First-principles data

When Pb6SnSe7 (space group I4/mmm) (+1% uniaxial strain along [001]) is calculated with PBE, the mean transverse strain is -0.093 %. When hexagonal NiMnGe (-3% uniaxial strain along [1-100]) is calculated with PBE, the mean transverse strain is 0.845 %. When zirconium oxide (space group P4<sub>2</sub>/nmc) (+1.5% uniaxial strain along [110]) is calculated with PBEsol, the mean transverse strain is -0.284 %. We ran PBEsol on chromium gallium carbide MAX phase (+1.5% uniaxial strain along [1-100]) and found that its mean transverse strain is -0.345 %.